With EV93, we obtain for the (10-10) surface plane of Rh₂BaSb (R-3m, #166) (film thickness 3.9 Å) a work function Φ of 2.51 eV.
Calculations on the (11-20) surface of Co6PdNi (P3m1) (3.8 Å film) with PBEsol yield a magnetic moment per atom of 1.53 μB/atom.
With r2SCAN, we obtain for the (110) surface plane of RhGdSi (Pnma, #62) (film thickness 3.7 Å) (remark: doubtful: it includes the strain energy of another functional's geometry) a γ_surf of 1.65 J/m2.
Calculations on PbSnSr₈O₁₂ (R-3, #148) with r2SCAN yield an E_form of -2.65 eV per atom.